First-principles data

zinc-blende indium phosphide, Cu replacing In (CuIn), with the pure elements as reservoirs by r2SCAN+rVV10 with HSE06 band edges (remark: not checked against measurements) => formation energy with Fermi level in mid gap 1.97 eV, most stable charge with Fermi level in mid gap -1 e
2H-molybdenum ditelluride (P6_3/mmc, no. 194), Ru interstitial (Ru_i), with the pure elements as reservoirs by r2SCAN+rVV10 with HSE06 band edges (remark: a lower state may be missing; not checked against measurements) => formation energy with Fermi level in mid gap 2.28 eV, most stable charge with Fermi level in mid gap 0.00 e
ZnTe (F-43m), interstitial Pt, with the pure elements as reservoirs by HSE (remark: a lower state may be missing; a hybrid suits this metal reservoir poorly; not checked against measurements) => formation energy with Fermi level in mid gap 1.24 eV, most stable charge with Fermi level in mid gap 0.00 e, formation energy with Fermi level at valence band top (charge +1) 1.03 eV, formation energy with Fermi level at valence band top (charge 0) 1.24 eV
hexagonal lanthanum oxide, Be replacing La (BeLa), with the pure elements as reservoirs by rev-vdW-DF2 with HSE06 band edges (remark: not checked against measurements) => formation energy with Fermi level in mid gap 3.88 eV, most stable charge with Fermi level in mid gap -1 e
In3AlAs4 (P-43m), Sr on Al's site, an ordered alloy, with the pure elements as reservoirs by HSE (remark: not checked against measurements) => formation energy with Fermi level in mid gap 0.94 eV, most stable charge with Fermi level in mid gap -1 e, formation energy with Fermi level at valence band top (charge 0) 1.17 eV, formation energy with Fermi level at valence band top (charge -1) 1.46 eV
wurtzite CdSe (P63mc), interstitial Ag, with the pure elements as reservoirs by rev-vdW-DF2 with HSE06 band edges (remark: a lower state may be missing; not checked against measurements) => formation energy with Fermi level in mid gap 0.61 eV, most stable charge with Fermi level in mid gap 1 e
wurtzite cadmium sulfide, Pt interstitial (Pt_i), with the pure elements as reservoirs by r2SCAN+rVV10 with HSE06 band edges (remark: a lower state may be missing; not checked against measurements) => formation energy with Fermi level in mid gap 1.84 eV, most stable charge with Fermi level in mid gap 0.00 e
rhombohedral BaTiO3 (R3m), interstitial Ta, with the pure elements as reservoirs by rev-vdW-DF2 with HSE06 band edges (remark: a lower state may be missing; the guest may have taken a host atom's site; not checked against measurements) => formation energy with Fermi level in mid gap -0.01 eV, most stable charge with Fermi level in mid gap 4 e
luzonite Ga0.75Al0.25As (P-43m, no. 215), Gd replacing Ga (GdGa), an ordered alloy, with the pure elements as reservoirs by rev-vdW-DF2 with HSE06 band edges (remark: the guest's 4f shell is frozen; not checked against measurements) => formation energy with Fermi level in mid gap 0.04 eV, most stable charge with Fermi level in mid gap 0.00 e
ordered AlSb0.5As0.5 (P-4m2, no. 115), B replacing Sb (BSb), an ordered alloy, with the pure elements as reservoirs by rev-vdW-DF2 with HSE06 band edges (remark: not checked against measurements) => formation energy with Fermi level in mid gap 1.96 eV, most stable charge with Fermi level in mid gap -2 e
ferroelectric LiNbO3 (R3c), Bi on Nb's site, with the pure elements as reservoirs by rev-vdW-DF2 with HSE06 band edges (remark: not checked against measurements) => formation energy with Fermi level in mid gap 7.31 eV, most stable charge with Fermi level in mid gap 0.00 e
MgZnSe2 (P-4m2), Gd on Zn's site, an ordered alloy, with the pure elements as reservoirs by rev-vdW-DF2 with HSE06 band edges (remark: the guest's 4f shell is frozen; not checked against measurements) => formation energy with Fermi level in mid gap -1.69 eV, most stable charge with Fermi level in mid gap 1 e
ordered Mg0.75Cd0.25Te (P-43m, no. 215), As replacing Te (AsTe), an ordered alloy, with the pure elements as reservoirs by HSE (remark: not checked against measurements) => formation energy with Fermi level in mid gap 1.48 eV, most stable charge with Fermi level in mid gap -1 e, formation energy with Fermi level at valence band top (charge +1) 1.63 eV, formation energy with Fermi level at valence band top (charge -1) 2.85 eV
ordered Ga0.25Al0.75P (P-43m, no. 215), Cl replacing P (ClP), an ordered alloy, with the pure elements as reservoirs by HSE (remark: not checked against measurements) => formation energy with Fermi level in mid gap 0.89 eV, most stable charge with Fermi level in mid gap 2 e, formation energy with Fermi level at valence band top (charge +2) -1.42 eV, formation energy with Fermi level at valence band top (charge +1) 0.32 eV, formation energy with Fermi level at valence band top (charge 0) 2.25 eV
ordered AlSb0.75As0.25 (P-43m, no. 215), F replacing As (FAs), an ordered alloy, with the pure elements as reservoirs by rev-vdW-DF2 with HSE06 band edges (remark: not checked against measurements) => formation energy with Fermi level in mid gap -1.43 eV, most stable charge with Fermi level in mid gap 0.00 e
antimonselite (antimony selenide), S replacing Se (SSe), on the 4c site with 3 Sb neighbours at a mean 2.76 Å, with the pure elements as reservoirs by r2SCAN+rVV10 with HSE06 band edges (remark: not checked against measurements) => formation energy with Fermi level in mid gap -0.01 eV, most stable charge with Fermi level in mid gap 0.00 e
ordered Hf0.5Zr0.5O2 (P2_1, no. 4), Zn replacing Zr (ZnZr), an ordered alloy, with the pure elements as reservoirs by HSE (remark: a hybrid suits this metal reservoir poorly; not checked against measurements) => formation energy with Fermi level in mid gap 7.12 eV, most stable charge with Fermi level in mid gap -2 e, formation energy with Fermi level at valence band top (charge 0) 10.06 eV, formation energy with Fermi level at valence band top (charge -2) 12.86 eV
ordered Mg0.5Zn0.5O (Pmc2_1, no. 26), Sc replacing Zn (ScZn), an ordered alloy, with the pure elements as reservoirs by rev-vdW-DF2 with HSE06 band edges (remark: not checked against measurements) => formation energy with Fermi level in mid gap -5.08 eV, most stable charge with Fermi level in mid gap 1 e
cristobalite-like germanium diselenide (I-42d, no. 122), Au replacing Ge (AuGe), with the pure elements as reservoirs by rev-vdW-DF2 with HSE06 band edges (remark: not checked against measurements) => formation energy with Fermi level in mid gap 1.87 eV, most stable charge with Fermi level in mid gap -1 e
ordered AlSb0.125As0.875 (F-43m, no. 216), Mn interstitial (Mn_i), an ordered alloy, with the pure elements as reservoirs by rev-vdW-DF2 with HSE06 band edges (remark: a lower state may be missing; not checked against measurements) => formation energy with Fermi level in mid gap 1.84 eV, most stable charge with Fermi level in mid gap 2 e
rhombohedral Sb2Te3 (R-3m), Be on Sb's site, with the pure elements as reservoirs by HSE (remark: an unsure finite-size correction; not checked against measurements) => formation energy with Fermi level in mid gap -0.16 eV, most stable charge with Fermi level in mid gap -1 e, formation energy with Fermi level at valence band top (charge -1) 0.07 eV
wurtzite indium nitride (P6_3mc, no. 186), Ag interstitial (Ag_i), with the pure elements as reservoirs by r2SCAN with HSE06 band edges (remark: an unsure finite-size correction; a lower state may be missing; not checked against measurements) => formation energy with Fermi level in mid gap 2.73 eV, most stable charge with Fermi level in mid gap 1 e
Si2CN4 (silicon carbodiimide nitride) (Aea2, no. 41), P interstitial (P_i), with the pure elements as reservoirs by HSE (remark: a lower state may be missing; not checked against measurements) => formation energy with Fermi level in mid gap 3.35 eV, most stable charge with Fermi level in mid gap -1 e, formation energy with Fermi level at valence band top (charge +3) -0.60 eV, formation energy with Fermi level at valence band top (charge +1) 1.23 eV, formation energy with Fermi level at valence band top (charge 0) 3.51 eV, formation energy with Fermi level at valence band top (charge -1) 6.24 eV
ordered InAs0.25P0.75 (P-43m, no. 215), Te replacing P (TeP), an ordered alloy, with the pure elements as reservoirs by r2SCAN+rVV10 with HSE06 band edges (remark: not checked against measurements) => formation energy with Fermi level in mid gap -0.18 eV, most stable charge with Fermi level in mid gap 1 e
triclinic Ge4Se3S (P-1), germanium-site erbium, ordered alloy, site 2i, nearest neighbors S ×1 and Se ×2, mean distance 2.53 Å, μ set to pure-element values by rev-vdW-DF2 with HSE06 band edges (remark: the guest's 4f shell is frozen; not checked against measurements) => formation energy with Fermi level in mid gap -3.02 eV, most stable charge with Fermi level in mid gap 1 e
stibnite Sb2S3 (Pnma), interstitial Mg, with the pure elements as reservoirs by r2SCAN+rVV10 with HSE06 band edges (remark: a lower state may be missing; not checked against measurements) => formation energy with Fermi level in mid gap -1.78 eV, most stable charge with Fermi level in mid gap 2 e
MgAl2O4 spinel (Fd-3m), interstitial Ar, with the pure elements as reservoirs by HSE (remark: not converged with the cell's size; a lower state may be missing; not checked against measurements) => formation energy with Fermi level in mid gap 9.11 eV, most stable charge with Fermi level in mid gap 0.00 e, formation energy with Fermi level at valence band top (charge 0) 9.11 eV
rhombohedral Bi2Se3 (R-3m), B on Se's site, on the 3a site with 6 Bi neighbours at a mean 3.07 Å, with the pure elements as reservoirs by HSE (remark: an unsure finite-size correction; not checked against measurements) => formation energy with Fermi level in mid gap 2.48 eV, most stable charge with Fermi level in mid gap 5 e, formation energy with Fermi level at valence band top (charge +5) 0.39 eV
CdI2-type hafnium disulfide, Li replacing Hf (LiHf), with the pure elements as reservoirs by rev-vdW-DF2 with HSE06 band edges (remark: not checked against measurements) => formation energy with Fermi level in mid gap 4.08 eV, most stable charge with Fermi level in mid gap -3 e
zircon (ZrSiO4), Ba replacing Si (BaSi), with the pure elements as reservoirs by HSE (remark: not checked against measurements) => formation energy with Fermi level in mid gap 8.89 eV, most stable charge with Fermi level in mid gap -2 e, formation energy with Fermi level at valence band top (charge +3) 5.89 eV, formation energy with Fermi level at valence band top (charge +1) 7.95 eV, formation energy with Fermi level at valence band top (charge 0) 9.40 eV, formation energy with Fermi level at valence band top (charge -2) 15.35 eV
ordered GeSe0.25S0.75 (P-1, no. 2), F replacing Se (FSe), an ordered alloy, with the pure elements as reservoirs by rev-vdW-DF2 with HSE06 band edges (remark: not checked against measurements) => formation energy with Fermi level in mid gap -1.69 eV, most stable charge with Fermi level in mid gap 1 e
rhombohedral perovskite lanthanum aluminate, Rh replacing La (RhLa), with the pure elements as reservoirs by HSE (remark: a hybrid suits this metal reservoir poorly; not checked against measurements) => formation energy with Fermi level in mid gap 9.12 eV, most stable charge with Fermi level in mid gap -1 e, formation energy with Fermi level at valence band top (charge +3) 7.58 eV, formation energy with Fermi level at valence band top (charge +2) 7.72 eV, formation energy with Fermi level at valence band top (charge 0) 9.29 eV, formation energy with Fermi level at valence band top (charge -1) 11.86 eV